DFT results

Formula; System; Theory; Remark; ¹⁷O NMR quadrupolar coupling parameter C_Q [MHz]
InGaZnO4 (amorphous); "O atom (bonded to 3 In and 1 Zn; 2.52 Å from the defect) at interstitial H (charge -1; as H on metal; nearest metals In at 1.8 Å, In at 2.0 Å, Ga at 2.7 Å, Zn at 2.7 Å and Zn at 3.0 Å)"; HSE06 on r2SCAN geometries; "such values missed their lab check; a learned potential made the glass; usually not the lowest form at this charge; includes a lasting rearrangement of the glass"; -2.61